Task: estimate the DFT-LDA result for the (100) face of O2Ti(B) (17.3-Å-thick slab).
Answer: mean nearest-neighbor separation 1.830 Å, distance between the top and bottom atomic planes of the slab 15.78 Å and separation of the closest pair of atoms 1.724 Å

Q: What does DFT (PBE) give for Bi3Fe2NiS8 (space group R3m) (remark: doubtful)?
A: The theoretical band gap is 0.00 eV.

Q: What does PBE+D3(BJ) give for V_Sn (q = 0) (site 3 of 3) in MgO4Sn3 (space group No. 11) (32-atom host supercell)?
A: The mean outward relaxation of the nearest neighbours around the defect is 0.240 Å and the maximum change in position of a host atom is 0.314 Å.

Task: estimate the PET-OMat-S (machine-learned potential) result for V_C (q = 0) (site 1 of 3) in C3Ge2Si (space group No. 8) (supercell size: 36 atoms, reference: pure elements).
Answer: energy of formation 1.88 eV

Q: What does PBE0@PBE give for a two-dimensional structure of beta-GaSe (space group No. 194) (3 ML)?
A: The electron affinity χ is 3.37 eV.
In the lab, GaSe (phase not stated) shows an electron affinity of 3.35 eV.

Q: What does SevenNet-0 (machine-learned potential) give for the (100) face of NiSi (space group No. 59) (5.9-Å-thick slab) (remark: doubtful)?
A: The surface energy per unit area is 1.26 J m⁻².

Task: estimate the DFT (PBE) result for Y2TaNbO8 (space group C222) (remark: doubtful: the cell and its end members may not have kept one structure).
Answer: energy of mixing ΔE_mix (reference states: YNbO4 and YTaO4, both in space group I-4m2) 0.304 meV atom⁻¹

Task: estimate the DFT (PBE) result for Al3InGa2Te4S4 (space group Pm).
Answer: formation energy from the elements -0.45 eV/atom